Simulation summary

Compound, Case, Method, Remark, ¹¹⁵In NQCC (C_Q) [MHz]
InGaZnO4 (amorphous), "In atom (bonded to 6 O; 3.24 Å from the defect) at interstitial H (charge -1; as a hydroxyl; nearest metals Zn at 2.3 Å, Ga at 2.5 Å, Zn at 2.8 Å, Ga at 2.9 Å and Ga at 3.2 Å)", LAK on r²SCAN geometries, "such values missed their lab check, which had only other elements; a learned potential made the glass; it may ionize in a larger cell; metals trap two of the electrons, and in HSE06 such forms are almost never as stable as charge +1; includes a lasting rearrangement of the glass", 230